* thermal ALD of Rh on Rh(111) from Rh(Me-amd)(CO)2, then O2, then H2, doses: 10 Pa for 2 s then 100 Pa for 10 s then 100 Pa for 10 s, with 5 s purges, Me-amd: N,N'-dimethylacetamidinate: a mean-field microkinetic model on r2SCAN+rVV10//rev-vdW-DF2 (worse than guessing on published processes) (remark: this model missed its lab check; depends on steps whose barriers are unknown; the model has no sink for the precursor's carbon, so any that stays limits growth; the slab's lower magnetic state isn't used; self-limited growth) net Rh GPC at 300 °C 3.2 atoms/nm²